HSE06+D3(BJ) run on AlTeBr (space group P-1, triclinic) finished: calculated E_gap = 2.7 eV
r²SCAN+SOC run on Nb₄Pt (space group Fmmm, orthorhombic), (100) slab, film thickness 3.4 Å (remark: doubtful) finished: DOS within ~0.2 eV of E_F = 1.086 states/eV per atom